Calculated properties

According to HISS, the (11-20) surface of Li2BaSrSb2 in P-3m1 (4.8 Å film) has a calculated band gap of 1.38 eV.
At the PBEsol level, the (110) surface of WMo3 in Fm-3m (6.7 Å film) shows a calculated band gap of 0.00 eV.
According to HSE06, Sn$_{8}$AgAu$_{6}$ (0001) in R$\bar{3}$ (12.5 Å thick film) has a calculated band gap of 0.00 eV.
At the LDA level, PdPt (11$\bar{2}$0) in P$\bar{6}$m2 (6.8 Å thick film) shows a calculated band gap of 0.00 eV.
At the HISS+SOC level, NbAgRb$_{2}$S$_{4}$ (010) in Fddd (16.9 Å thick film) shows a calculated band gap of 2.88 eV.
At the HSE06 level, Al$_{2}$AsSb (010) in R$\bar{3}$m (7.6 Å thick film) shows a calculated band gap of 0.00 eV.
At the r2SCAN+rVV10 level, AgCo$_{5}$Ti$_{4}$ in P4/mmm shows a calculated band gap of 0.00 eV.
According to HISS, CsTeSe$_{3}$ in P2$_{1}$/c has a calculated band gap of 1.79 eV.
According to HSE06, the (100) surface of Fr4RbBr5 in Immm (7.7 Å film) has a calculated band gap of 4.27 eV.
At the HSE12s level, CuBa$_{2}$N$_{2}$ (100) in I4/mmm (4.0 Å thick film) shows a calculated band gap of 0.00 eV.
At the mTASK level, In$_{4}$Ag (110) in I4/m (14.6 Å thick film) shows a calculated band gap of 0.00 eV.
According to CAM-B3LYP, wolframite-type TaScO$_{4}$ in P2/c has a calculated band gap of 8.94 eV.
At the HISS+SOC level, RhKSe$_{2}$ (10$\bar{1}$0) in P$\bar{3}$m1 (6.6 Å thick film) shows a calculated band gap of 1.27 eV.
According to HSE06, a (110) film of IrMnTaTi (~9 Å thick, outermost Ir replaced by Pd) has a calculated band gap of 0.00 eV.
According to HSE06, Sn$_{6}$AuPd$_{3}$ (11$\bar{2}$0) in R$\bar{3}$m (8.8 Å thick film) has a calculated band gap of 0.00 eV.
According to r2SCAN+rVV10, Ni$_{2}$LaSbN in Cmcm has a calculated band gap of 0.00 eV.